- amorphous InGaZnO<sub>4</sub> (a-InGaZnO<sub>4</sub>), O atom (bonded to 2 In and 2 Zn; 2.72 Å from the defect) at an O vacancy holding one H (charge +1; as H on metal; the missing O was bonded to 3 In and 1 Zn; nearest metals Zn at 1.8 Å, In at 2.1 Å, In at 2.4 Å, In at 2.5 Å and Ga at 3.6 Å): HSE06 on r2SCAN geometries (remark: such values missed their lab check; a learned potential made the glass) ¹⁷O quadrupolar coupling constant C_Q -2.18 MHz